{"compound": "GeSb3Se6", "space_group": "R3, No. 146", "method": "vdW-DF3-opt2", "net moment [μB per atom]": 0.0}
{"compound": "WB6O12", "space_group": "R-3, No. 148", "system": "temperature: 300", "method": "Boltzmann equation in the hybrid HSE06", "mean lattice thermal conductivity at 300 K by the Boltzmann equation in HSE06 [W/(m K)]": 1.83, "lattice thermal conductivity in its worst direction at 300 K by the Boltzmann equation in HSE06 [W/(m K)]": 1.71, "ratio of the best direction's lattice thermal conductivity to the worst's at 300 K by the Boltzmann equation in HSE06": 1.20, "mean width of the phonons, as a share of their frequency, at 300 K by the Boltzmann equation in HSE06 [%]": 4.92, "share of the lattice thermal conductivity that is tunnelling between modes at 300 K by the Boltzmann equation in HSE06 [%]": 24.79}
{"compound": "BiIn2S4", "space_group": "P4/nnc, No. 126", "method": "r2SCAN", "net moment [μB per atom]": 0.0}
{"compound": "stranskiite (CuZn2(AsO4)2)", "method": "Boltzmann equation in r2SCAN+U", "share of the lattice thermal conductivity that is tunnelling between modes in r2SCAN+U at 300 K [%]": 5, "mean width of the phonons, as a share of their frequency, in r2SCAN+U at 300 K [%]": 2.0}